First-principles data

| compound | space group | method | remark | formation energy referenced to the I4/mmm phases of Zr8Ni and Nb8Ni [meV/atom] |
|---|---|---|---|---|
| Zr4Nb4Ni | I4/mmm, #139 | PBEsol | doubtful: the cell and its end members may not have kept one structure | 115.9 |